{"compound": "Cu on Mo's site in free-standing monolayer 2H-MoTe2", "method": "r²SCAN+rVV10", "stable charge state at midgap Fermi level [e]": 0.00}